CrAsO4 (I4_1md) was studied in r2SCAN+U, where its magnitude of CQ(As) equals 82.2 MHz and its highest pure quadrupole resonance frequency of arsenic equals 41.1 MHz. Within r2SCAN, BaScSi (P4/nmm) is found to have a magnitude of CQ(Sc) of 22.6 MHz, a highest pure quadrupole resonance frequency of scandium of 4.84 MHz, a principal EFG component Vzz at the Si site of 1.87 ×10²¹ V/m² and an EFG asymmetry parameter η at the Si site of 0.00. Within r2SCAN, Sc2Hf6Zr (C2/m) is found to have a magnitude of CQ(Zr) of 31.2 MHz and a highest pure quadrupole resonance frequency of zirconium of 8.77 MHz. Within r2SCAN+rVV10, low-temperature orthorhombic ammonia borane (NH3BH3) is found to have a magnitude of CQ(B) of 1.40 MHz and a highest pure quadrupole resonance frequency of boron of 0.702 MHz. LaMgZn (P-6m2) was studied in r2SCAN, where its magnitude of CQ(Mg) equals 5.69 MHz, its highest pure quadrupole resonance frequency of magnesium equals 1.71 MHz, its principal EFG component Vzz at the Zn site equals 5.42 ×10²¹ V/m², its EFG asymmetry parameter η at the Zn site equals 0.00, its magnitude of CQ(Zn) equals 16.0 MHz and its highest pure quadrupole resonance frequency of zinc equals 4.80 MHz. Within r2SCAN, MgZrGa2 (P4/mmm) is found to have a magnitude of CQ(Zr) of 4.89 MHz, a highest pure quadrupole resonance frequency of zirconium of 1.47 MHz, a principal EFG component Vzz at the Ga site of 8.38 ×10²¹ V/m², an EFG asymmetry parameter η at the Ga site of 0.91, a magnitude of CQ(Ga) of 34.6 MHz and a highest pure quadrupole resonance frequency of gallium of 19.6 MHz. Within r2SCAN+rVV10, ZnInAlTeSe3 (P1) is found to have a magnitude of CQ(In) of 28.5 MHz, a highest pure quadrupole resonance frequency of indium of 4.38 MHz, a principal EFG component Vzz at the Al site of 0.27 ×10²¹ V/m², an EFG asymmetry parameter η at the Al site of 0.45, a magnitude of CQ(Al) of 0.943 MHz and a highest pure quadrupole resonance frequency of aluminum of 0.273 MHz. Within r2SCAN+rVV10, Tl2ZrI4Br2 (C2/m) is found to have a magnitude of CQ(Br) of 65.1 MHz and a highest pure quadrupole resonance frequency of bromine of 32.6 MHz.